Simulation summary

When a 2D sheet of C (carbon) is calculated with GGA-PBEsol, the lattice constant a is 2.461 Å, the mean distance to the nearest neighbour is 1.421 Å, the height between the outermost atoms is 0.000 Å, the shortest distance from C to its first shell of neighbours is 1.421 Å and the longest distance from C to its first shell of neighbours is 1.421 Å.